DFT results

Na2Li3Fe5O10 (P-1, triclinic)
functional: r2SCAN+U
mass per unit volume: 4.28 g/cc
energy relative to competing phases: 41 meV atom⁻¹